With r2SCAN, we obtain for YCrSb3 (space group Pbcm) a V_zz(Y) of 2.35 ×10²¹ V/m², a η of the EFG at Y of 0.66, a V_zz(Cr) of 0.80 ×10²¹ V/m², a η of the EFG at Cr of 0.48, an absolute value of eQV_zz/h at the chromium nucleus of 2.91 MHz and a highest ν_NQR(Cr) of 1.51 MHz.
Calculations on Mo2W2V (space group C2/m) with r2SCAN yield a V_zz(V) of -1.07 ×10²¹ V/m², a η of the EFG at V of 0.03, an absolute value of eQV_zz/h at the vanadium nucleus of 1.34 MHz, a highest ν_NQR(V) of 0.288 MHz, a V_zz(W) of -2.83 ×10²¹ V/m² and a η of the EFG at W of 0.83.
With r2SCAN, we obtain for Al2Pd2MgCa (space group P-3m1) a V_zz(Ca) of -1.59 ×10²¹ V/m², a η of the EFG at Ca of 0.00, an absolute value of eQV_zz/h at the calcium nucleus of 1.57 MHz, a highest ν_NQR(Ca) of 0.336 MHz, a V_zz(Mg) of 0.90 ×10²¹ V/m² and a η of the EFG at Mg of 0.00.
With r2SCAN+rVV10, we obtain for MgCs6Cl8 (space group Fm-3m) a V_zz(Cs) of 9.56 ×10²¹ V/m², a η of the EFG at Cs of 0.61, an absolute value of eQV_zz/h at the cesium nucleus of 0.793 MHz, a highest ν_NQR(Cs) of 0.163 MHz and a V_zz(Mg) of 0.00 ×10²¹ V/m².
Calculations on Sr8NiMn2N8 (space group C2/m) with r2SCAN yield a V_zz(Ni) of 7.24 ×10²¹ V/m², a η of the EFG at Ni of 0.16, an absolute value of eQV_zz/h at the nickel nucleus of 28.4 MHz, a highest ν_NQR(Ni) of 14.2 MHz, a V_zz(Mn) of 1.53 ×10²¹ V/m² and a η of the EFG at Mn of 0.17.
Calculations on Sr3Cu2FeO9 (space group P-3m1) with r2SCAN yield a V_zz(Cu) of -0.54 ×10²¹ V/m², a η of the EFG at Cu of 0.00, an absolute value of eQV_zz/h at the copper nucleus of 2.88 MHz, a highest ν_NQR(Cu) of 1.44 MHz, a V_zz(Fe) of -0.06 ×10²¹ V/m² and a η of the EFG at Fe of 0.00.
Calculations on GaVSc2C (space group P4/mmm) with r2SCAN yield a V_zz(Sc) of -8.80 ×10²¹ V/m², a η of the EFG at Sc of 0.17, an absolute value of eQV_zz/h at the scandium nucleus of 46.8 MHz, a highest ν_NQR(Sc) of 10.0 MHz, a V_zz(V) of -15.3 ×10²¹ V/m² and a η of the EFG at V of 0.00.
With r2SCAN+rVV10, we obtain for AlBiCl6 (space group P21/c) a V_zz(Bi) of -54.1 ×10²¹ V/m², a η of the EFG at Bi of 0.33, an absolute value of eQV_zz/h at the bismuth nucleus of 552 MHz, a highest ν_NQR(Bi) of 91.2 MHz, a V_zz(Al) of -0.80 ×10²¹ V/m² and a η of the EFG at Al of 0.49.
With r2SCAN+rVV10, we obtain for ZnYKTe3 (space group Cmcm) a V_zz(Zn) of -2.60 ×10²¹ V/m², a η of the EFG at Zn of 0.68, an absolute value of eQV_zz/h at the zinc nucleus of 7.66 MHz and a highest ν_NQR(Zn) of 2.14 MHz.
With r2SCAN, we obtain for Rh9NiFe2 (space group P4/mmm) a V_zz(Fe) of -0.62 ×10²¹ V/m², a η of the EFG at Fe of 0.00, a V_zz(Ni) of 0.38 ×10²¹ V/m², a η of the EFG at Ni of 0.00, an absolute value of eQV_zz/h at the nickel nucleus of 1.48 MHz and a highest ν_NQR(Ni) of 0.738 MHz.
Calculations on SnPd6Ca5 (space group Immm) with r2SCAN yield a V_zz(Sn) of -2.25 ×10²¹ V/m² and a η of the EFG at Sn of 0.32.
Calculations on Ga2PdIrSr (space group P4/nmm) with r2SCAN yield a V_zz(Sr) of 2.13 ×10²¹ V/m², a η of the EFG at Sr of 0.00, an absolute value of eQV_zz/h at the strontium nucleus of 15.7 MHz, a highest ν_NQR(Sr) of 2.62 MHz, a V_zz(Pd) of 7.78 ×10²¹ V/m² and a η of the EFG at Pd of 0.00.
With r2SCAN+rVV10, we obtain for LiFrS (space group P4/nmm) a V_zz(S) of 0.66 ×10²¹ V/m², a η of the EFG at S of 0.00, an absolute value of eQV_zz/h at the sulfur nucleus of 1.10 MHz and a highest ν_NQR(S) of 0.552 MHz.
With r2SCAN, we obtain for Ga2PdIrTi2 (space group P-6m2) a V_zz(Ti) of -2.48 ×10²¹ V/m², a η of the EFG at Ti of 0.05, an absolute value of eQV_zz/h at the titanium nucleus of 14.8 MHz, a highest ν_NQR(Ti) of 3.17 MHz, a V_zz(Pd) of 10.0 ×10²¹ V/m² and a η of the EFG at Pd of 0.00.
Calculations on Sn4Sr3RaO12 (space group Amm2) with r2SCAN yield a V_zz(Ra) of 5.02 ×10²¹ V/m², a η of the EFG at Ra of 0.65, a V_zz(Sn) of 0.84 ×10²¹ V/m² and a η of the EFG at Sn of 0.71.
Calculations on HgLaCsS3 (space group Cmcm) with r2SCAN+rVV10 yield a V_zz(Cs) of 4.08 ×10²¹ V/m², a η of the EFG at Cs of 0.04, an absolute value of eQV_zz/h at the cesium nucleus of 0.338 MHz, a highest ν_NQR(Cs) of 0.072 MHz, a V_zz(La) of -4.29 ×10²¹ V/m² and a η of the EFG at La of 0.74.
With r2SCAN, we obtain for Sn3ZnLa5 (space group P63/mcm) a V_zz(Zn) of -3.83 ×10²¹ V/m², a η of the EFG at Zn of 0.00, an absolute value of eQV_zz/h at the zinc nucleus of 11.3 MHz, a highest ν_NQR(Zn) of 3.39 MHz, a V_zz(Sn) of -6.78 ×10²¹ V/m² and a η of the EFG at Sn of 0.66.
Calculations on NiSr2Br6 (space group P21/c) with r2SCAN+U+rVV10 yield a V_zz(Sr) of -2.63 ×10²¹ V/m², a η of the EFG at Sr of 0.32, an absolute value of eQV_zz/h at the strontium nucleus of 19.4 MHz, a highest ν_NQR(Sr) of 3.21 MHz, a V_zz(Ni) of 2.84 ×10²¹ V/m² and a η of the EFG at Ni of 0.96.
With r2SCAN, we obtain for AlAu3Mn2 (space group Cmmm) a V_zz(Al) of -0.43 ×10²¹ V/m², a η of the EFG at Al of 0.07, an absolute value of eQV_zz/h at the aluminum nucleus of 1.54 MHz and a highest ν_NQR(Al) of 0.461 MHz.
Calculations on Zn4AgRh3 (space group P4/mmm) with r2SCAN yield a V_zz(Ag) of 0.61 ×10²¹ V/m², a η of the EFG at Ag of 0.00, a V_zz(Zn) of -1.82 ×10²¹ V/m², a η of the EFG at Zn of 0.67, an absolute value of eQV_zz/h at the zinc nucleus of 5.38 MHz and a highest ν_NQR(Zn) of 1.50 MHz.
Calculations on BiSnAu2 (space group R3m) with r2SCAN+rVV10 yield a V_zz(Sn) of 3.85 ×10²¹ V/m², a η of the EFG at Sn of 0.00, a V_zz(Bi) of 1.33 ×10²¹ V/m², a η of the EFG at Bi of 0.00, an absolute value of eQV_zz/h at the bismuth nucleus of 13.5 MHz and a highest ν_NQR(Bi) of 2.26 MHz.
Calculations on Sn6Sr2Ba (space group P6/mmm) with r2SCAN yield a V_zz(Ba) of 2.10 ×10²¹ V/m², a η of the EFG at Ba of 0.00, an absolute value of eQV_zz/h at the barium nucleus of 12.0 MHz, a highest ν_NQR(Ba) of 6.01 MHz, a V_zz(Sr) of -0.39 ×10²¹ V/m² and a η of the EFG at Sr of 0.00.
Calculations on Gd6FeBi2 (space group P-62m) with r2SCAN+rVV10 yield a V_zz(Fe) of -2.92 ×10²¹ V/m², a η of the EFG at Fe of 0.00, a V_zz(Bi) of -6.14 ×10²¹ V/m², a η of the EFG at Bi of 0.00, an absolute value of eQV_zz/h at the bismuth nucleus of 62.7 MHz and a highest ν_NQR(Bi) of 10.4 MHz.
With r2SCAN, we obtain for Ni3MoP2 (space group Pmc21) a V_zz(Mo) of -6.01 ×10²¹ V/m², a η of the EFG at Mo of 0.07, an absolute value of eQV_zz/h at the molybdenum nucleus of 3.20 MHz and a highest ν_NQR(Mo) of 0.959 MHz.
Calculations on ZnNiHf4 (space group P4/mcc) with r2SCAN yield a V_zz(Hf) of -12.3 ×10²¹ V/m², a η of the EFG at Hf of 0.65, an absolute value of eQV_zz/h at the hafnium nucleus of 1001 MHz, a highest ν_NQR(Hf) of 205 MHz, a V_zz(Ni) of 0.90 ×10²¹ V/m² and a η of the EFG at Ni of 0.00.
With r2SCAN, we obtain for Ir3Mg2Ge2 (space group R-3m) a V_zz(Mg) of -1.39 ×10²¹ V/m², a η of the EFG at Mg of 0.00, an absolute value of eQV_zz/h at the magnesium nucleus of 6.69 MHz, a highest ν_NQR(Mg) of 2.01 MHz, a V_zz(Ge) of 9.62 ×10²¹ V/m² and a η of the EFG at Ge of 0.00.
Calculations on Fe6ZnBaO11 (space group R-3m) with r2SCAN+U yield a V_zz(Ba) of 3.55 ×10²¹ V/m², a η of the EFG at Ba of 0.00, an absolute value of eQV_zz/h at the barium nucleus of 20.2 MHz, a highest ν_NQR(Ba) of 10.1 MHz, a V_zz(Zn) of 1.52 ×10²¹ V/m² and a η of the EFG at Zn of 0.00.
With r2SCAN+rVV10, we obtain for C20H22CuO4 (space group P-1) a V_zz(Cu) of 5.11 ×10²¹ V/m², a η of the EFG at Cu of 0.94, an absolute value of eQV_zz/h at the copper nucleus of 27.2 MHz and a highest ν_NQR(Cu) of 15.5 MHz.
With r2SCAN, we obtain for Sn2GaPd6 (space group P-62m) a V_zz(Ga) of -0.10 ×10²¹ V/m², a η of the EFG at Ga of 0.00, an absolute value of eQV_zz/h at the gallium nucleus of 0.398 MHz, a highest ν_NQR(Ga) of 0.199 MHz, a V_zz(Sn) of 13.3 ×10²¹ V/m² and a η of the EFG at Sn of 0.00.
Calculations on Eu6TeO12 (space group R-3) with r2SCAN yield a V_zz(Te) of 3.56 ×10²¹ V/m² and a η of the EFG at Te of 0.00.
With r2SCAN, we obtain for CrCu2Rb2S4 (space group P42/mcm) a V_zz(S) of -4.78 ×10²¹ V/m², a η of the EFG at S of 0.20, an absolute value of eQV_zz/h at the sulfur nucleus of 8.02 MHz and a highest ν_NQR(S) of 4.04 MHz.
Calculations on LaMgNi10 (space group Pmmm) with r2SCAN yield a V_zz(La) of 5.98 ×10²¹ V/m², a η of the EFG at La of 0.41, an absolute value of eQV_zz/h at the lanthanum nucleus of 29.8 MHz, a highest ν_NQR(La) of 6.27 MHz, a V_zz(Mg) of 1.73 ×10²¹ V/m² and a η of the EFG at Mg of 0.15.